{"compound": "perovskite CaHfS3", "system": "(100) surface plane, 7.0 Å thick layer", "method": "hybrid DFT (HSE06)", "conduction band minimum below the vacuum level [eV]": 3.62}